## ordered Mg0.5Zn0.5As (P2_1/c)
r2SCAN+rVV10 results
calculated energy gap: 0.72 eV

## zinc hexafluorostannate (R-3)
DD-r2SCANH with spin-orbit coupling results
calculated energy gap: 9.95 eV

## nitrosonium hexafluorophosphate (P-1)
HSE06 results
calculated energy gap: 4.86 eV

## BaLaSn2SiP3S12 (P1)
SCAN results
calculated energy gap: 2.59 eV

## Li11Nb12O36 (P1)
HSE06 results
calculated energy gap: 2.37 eV

## BaCd(O2)2 (P2_1/c)
r2SCANh results
calculated energy gap: 2.95 eV

## CsErO2 (Pbca)
r2SCAN+rVV10 results
remark: 4f levels left out
calculated energy gap: 3.88 eV

## CsDySiS4 (P2_12_12_1)
HSE06 results
remark: 4f levels left out
calculated energy gap: 3.92 eV

## CuAu-type copper gallium sulfide
r²SCAN results
calculated energy gap: 0.89 eV
measured: CuGaS2 (I-42d): band gap 2.33 eV

## CeHfO4 (P-4m2)
HSE06 results
calculated energy gap: 3.83 eV

## CaBeSi (P6_3/mmc)
r²SCAN results
calculated energy gap: 0.00 eV

## NaCuAl2Te4 (C2/m)
DD-RSH-CAM with spin-orbit coupling results
calculated energy gap: 2.20 eV

## NaGeTaO5 (C2/c)
HSE06 results
calculated energy gap: 5.16 eV

## Tb5O4F7 (Aem2)
HSE06 results
remark: 4f levels left out
calculated energy gap: 6.29 eV

## Ba3Hf2TiS9 (P6_3/mmc)
r²SCAN results
calculated energy gap: 0.40 eV

## MgPd3O7 (R-3)
HSE06 results
calculated energy gap: 2.91 eV